DFT results

Formula & Case & Method & Remark & Result \\
\hline
reaction Ru(Me-amd)2* + O* → Ru(Me-amd)* + CH3NC(CH3)(O)NCH3* on Ru(10-15) & Me-amd: N,N'-dimethylacetamidinate & rev-vdW-DF2 & this method missed its lab check; the saddle is only one stage's, and another may be higher; the barrier may be too low, as DFT didn't follow the whole path; the barrier may be far too high, as the path may not begin at the reactant's lowest pose; DFT didn't follow the whole path & energy barrier measured from the isolated adsorbed reactants 2.10 eV \\
low-density amorphous structure of InGaZnO₄ at 5.24 grams per cubic centimetre & In atom (bonded to 5 O at 2.08 to 2.31 Å), defect-free, melt-quenched sample 6 & r²SCAN with semicore states & such values missed their lab check, which had only other elements; a learned potential made the glass & ¹¹⁵In C_Q 383 MHz \\
a-SiO₂ slab with 4.1 surface OH per nm² & HfCl4 adsorbed on a full inhibitor layer of (dimethylamino)trimethylsilane (bound by SiMe3(NMe2) + H* → SiC3H9* + C2H7N; 2.8 per nm²), less one molecule per cell,, 1.45 nm² surface unit cell & optB88-vdW//r²SCAN+rVV10 & not checked against measurements; one patch of a glass that a learned potential made; the slab has a lower form & adsorption energy for molecular (undissociated) adsorption, negative if favourable -0.95 eV \\
ferroelectric orthorhombic hafnium(IV) oxide & tungsten at an interstitial site & DD-RSH-CAM & a lower state may be missing; a further charge may be stable; this method missed its lab check & maximum stable charge state 6 e; q_min (lowest stable charge state) 0.00 e \\
Al-doped Σ7 (321)[1̄11] symmetric tilt grain boundary of bcc Mo & sitting substitutionally on Mo positions, solute excess counted as 1.08 solute atoms per nm² & r²SCAN & - & nearest-neighbor Al-Mo distance (shortest) 2.55 Å; Bader charge qB of the Al impurity 1.16 e; grain boundary expansion relative to the clean boundary, measured along the boundary normal -0.03 Å \\
a-In-Ga-O (cation ratio In:Ga = 2:1) & In atom (bonded to 5 O; 3.85 Å from the defect) at interstitial H (charge +1; as a hydroxyl; nearest metals In at 2.4 Å, In at 2.6 Å, In at 2.7 Å, In at 2.7 Å and Ga at 2.9 Å) & r²SCAN & not checked against measurements; a learned potential made the glass; without the cell's charged background, about 0.2 eV higher per unit of positive charge; with the core hole its sign may differ & initial-state In 1s core-level shift (CLS) from the mean In binding energy in the defect-free film 0.45 eV; ΔEB(In 1s, initial state) with respect to the same site in the defect-free cell 0.00 eV \\
clean monoclinic ZrO₂(1̄11) slab & F atom (bonded to 2 Zr of the surface) of reacted NF3 (split into NO (with O from the slab, with no bond to the surface) and 3 × F (on Zr)), adsorbate coverage of 0.75 per nm² & r²SCAN ΔSCF on r²SCAN+rVV10 geometries & its lab check passed, but had no case like this; other products may be lower & F 1s core-level binding energy (CLBE, from the surface's pre-adsorption vacuum level, aligned to one measured peak) 690.09 eV \\
dissociation of SiIN(C(CH₃)(NCH₃))(CH₃)* into SiN(C(CH₃)(NCH₃))(CH₃)* and I* on Ni-terminated δ-Ni₂Si(100) (cell axes b < a < c) & - & harmonic transition-state theory on r²SCAN+rVV10//rev-vdW-DF2 & the same calculation in rev-vdW-DF2 missed its lab check on barriers; an adsorbate has partly split & base-10 logarithm of the forward reaction rate constant in s⁻¹ at 200 °C 11.5; base-10 logarithm of the forward reaction rate constant in s⁻¹ at 300 °C 11.6; base-10 logarithm of the forward reaction rate constant in s⁻¹ at 400 °C 11.7 \\